Computed values

Crystal	Space group	Case	Method	Remark	Result
KLiYF5	P21/c	holes	r²SCAN + SOC	The holes are so heavy that they may hop rather than move in bands, which the calculation assumes	Seebeck coefficient at 300 K (doping 1e+18 per cm³) 795 μV/K; Seebeck coefficient at 300 K (doping 1e+19 per cm³) 596 μV/K; Seebeck coefficient at 300 K (doping 1e+20 per cm³) 398 μV/K; Seebeck coefficient at 300 K (doping 1e+21 per cm³) 195 μV/K
CoCrS2	P-4m2	-	r²SCAN+rVV10	-	vibrational free energy (50 K) 44 meV/atom; vibrational free energy (100 K) 42 meV/atom; vibrational free energy (200 K) 29 meV/atom; vibrational free energy (298 K) 6 meV/atom; vibrational free energy (600 K) -104 meV/atom; vibrational free energy (1000 K) -308 meV/atom
tin diselenide (SnSe2)	R-3m	temp. 300 K	r²SCAN+rVV10	-	frequency below which heat is carried (50%) 53 cm-1; frequency below which heat is carried (90%) 119 cm-1
zinc tantalate (ZnTa2O6)	Imm2	electron transport	r²SCAN + SOC	-	Seebeck coefficient at 900 K (doping 1e+18 per cm³) -742 μV/K; Seebeck coefficient at 900 K (doping 1e+19 per cm³) -544 μV/K; Seebeck coefficient at 900 K (doping 1e+20 per cm³) -347 μV/K; Seebeck coefficient at 900 K (doping 1e+21 per cm³) -156 μV/K